DFT results

## 4H-SiC, C-site O paired with an interstitial O atom, 4H polytype, charge +2, Cs symmetry, local vibrational mode: the 2nd highest of 2, in a phonon gap
RPBE at r²SCAN's lattice results
remark: its lab check passed, but had no case like this
harmonic vibrational frequency: 637 cm⁻¹

## a-InGaZnO4 obtained at a quenching rate of 3 K ps⁻¹, Ga atom (neighbours O at 1.80, 1.84 and 1.93 Å; H at 1.65 Å; nearest metal Zn at 3.05 Å; 1.65 Å from the defect) at an O vacancy holding one H (charge +1; as H on metal; the missing O was bonded to 1 In, 1 Ga and 2 Zn; nearest metals Ga at 1.9 Å, Zn at 2.1 Å, Zn at 2.5 Å, In at 2.6 Å and Ga at 3.5 Å)
r²SCAN results
remark: not checked against measurements; a learned potential made the glass; without the cell's charged background, about 0.2 eV higher per unit of positive charge; with the core hole its sign may differ
Ga 1s binding energy shift in the initial-state approximation, relative to the Ga mean in the pristine film: 0.15 eV
initial-state chemical shift of the Ga 1s XPS binding energy from the same atom's defect-free value: 0.27 eV

## α-cristobalite SiO2(101) with 4.9 single silanols per nm², reaction O-MoCl4* + BH3 → O-MoHCl3* + BH2Cl (ligand swap with a co-reactant; following O-H* + MoCl5 → O-MoCl4* + HCl; the grafted Mo is bonded to one O of the surface), 1.63 nm² cell
HSE06-D3(BJ)//r²SCAN+rVV10 results
remark: not checked against measurements
ΔE‡ (from the adsorbed state): 0.63 eV
apparent barrier referenced to separated reactants: -0.40 eV
reverse activation energy from the adsorbed products: 0.51 eV
max(Ej − Ei) over all states i and later states j of the reaction path, including the desorbed state: 0.88 eV

## W (110), bare, reaction Ru(EtCp)2 → C14H17Ru* + H* (by C-H scission; Ru(EtCp)2 = bis(ethylcyclopentadienyl)ruthenium) at a full inhibitor layer of aniline (bound by aniline → C6H6N* + ½ H2; 2.0 per nm²), 1.48 nm² cell
r²SCAN+rVV10 results
QTAIM charge of the reacting C atom at the transition state: -0.31 e
QTAIM charge of the reacting H atom at the transition state: -0.05 e

## capture of a free electron by vapor-phase Ru(O2CH)3 with dissociation to Ru(O2CH)2⁻ + O2CH
r²SCAN-D4//ωB97X-D3(BJ) results
remark: not checked against measurements; a ground state's spin is unsure
reaction threshold energy from thermochemistry at 0 K: 2.03 eV

## amorphous Ta2O5 film surface with an areal OH density of 4.7/nm², tetrakis(dimethylamido)hafnium adsorbed on a full inhibitor layer of acetic acid (bound by AcOH + OH* → C2H3O2* + H2O; 3.9 per nm²), less one molecule per cell,, 1.27 nm² cell
transition-state theory on HSE06-D3(BJ)//r²SCAN+rVV10 results
remark: not checked against measurements; one patch of a glass that a learned potential made; the slab has a lower form; with estimated vibrations
activation energy for molecular desorption from the Arrhenius equation at 250 °C: 1.24 eV
150 °C rate constant for desorption as the intact molecule, as log10(k/s⁻¹): 9.0
250 °C rate constant for desorption as the intact molecule, as log10(k/s⁻¹): 11.8

## gas-phase ligand-exchange reaction ScCl3 + AlI3 → ScCl2I + AlClI2
collision-limit rate theory on ωB97M-V//ωB97X-D3(BJ) results
remark: not checked against measurements; no saddle was found, and the real rate may be far lower; one step's saddle wasn't found in DFT; the pair may be trapped as a complex
decadic logarithm of an upper limit on the probability that a collision results in reaction at 100 °C in the high-pressure limit: -0.1
decadic logarithm of an upper limit on the probability that a collision results in reaction at 200 °C in the high-pressure limit: -0.1
decadic logarithm of an upper limit on the probability that a collision results in reaction at 300 °C in the high-pressure limit: -0.1
decadic logarithm of an upper limit on the probability that a collision results in reaction at 400 °C in the high-pressure limit: -0.1

## gaseous GaMe(OSiH3)⁻, anion of: methyl(siloxo)gallium
ωB97M-V//ωB97X-D3(BJ) results
ground-state multiplicity: 1

## substrate-free ZrO2 film with a thickness of 8 cation layers, cut parallel to the (011) plane of the polar Pca21 crystal, polar axis c, with 3 HF taken up on each face per 38 Å² cell
r²SCAN+rVV10 results
remark: not checked against measurements; includes the effect of the field from its faces' net charge
surface excess energy per unit area relative to the parent crystal and gaseous HF at 0 K, averaged over both sides: -0.691 J/m²
energy with respect to the bulk monoclinic (P21/c) phase and isolated HF at 0 K: -169.3 meV per cation

## amorphous indium gallium zinc oxide with an atomic ratio of In:Ga:Zn = 1:3:2, random atom, defect-free
LAK ΔSCF on r²SCAN geometries results
remark: not checked against measurements; a learned potential made the glass
XPS binding-energy shift of O 1s from the oxygen average in the defect-free film (highest value among 48 sites): 0.95 eV
1σ width of the O 1s core-level shift (CLS) distribution for 48 sites: 0.43 eV
chemical shift of the O 1s binding energy with respect to its average in the defect-free film, averaged over the 12 O atoms bound to 2 Ga and 1 Zn: 0.20 eV
avg. ΔBE(O 1s) (6 sites bonded to 3 Ga, vs. mean O BE of the defect-free film): 0.46 eV
chemical shift of the O 1s binding energy with respect to its average in the defect-free film, averaged over the 3 O atoms bound to 2 In and 1 Ga: -0.51 eV
chemical shift of the O 1s binding energy with respect to its average in the defect-free film, averaged over the 6 O atoms bound to 1 In and 2 Ga: 0.13 eV

## hydrogenated amorphous silicon carbonitride (a-SiCN:H, 39 at.% H, Si36N22C28H54 cell), reaction Si-C + H2S → Si-SH + H-C of one molecule with one Si-C bond, lowest found in a search over such bonds
rev-vdW-DF2 on r²SCAN+rVV10 geometries results
remark: the same calculation in r2SCAN+rVV10 missed its lab check on reaction energies; the glass is a bond-switching model
energy of the product minus that of the free molecule plus the empty glass: -1.59 eV

## interstitial Ba solute atom in hydrogen-containing amorphous silicon nitride (SiN:H, 20% H), charge +2, Fermi level at mid-gap, mean over cells' lowest sites
DD-PBE0 on r²SCAN geometries results
remark: not checked against measurements; the glass is a bond-switching model; the guest binds to a flaw of the glass in some cells
solution energy relative to an isolated Ba atom: -3.58 eV